According to r2SCAN+rVV10, an Ga3≡N• dangling bond near the Al2O3/GaN(0001) interface (1.0 Å into the GaN from interface 2, the N face, (000-1), of GaN against Al2O3, total charge 0, reaction: N• + H2 → N-H + H) (remark: one path at one site in one model; not checked against measurements) has an apparent activation energy relative to the separated neutral dangling bond and gas-phase H2 of 0.35 eV, a final-state energy, E_FS, with the bare neutral dangling bond and H2 in the gas phase as the energy zero of -0.15 eV and a reaction energy from isolated reactants to isolated products of -0.14 eV.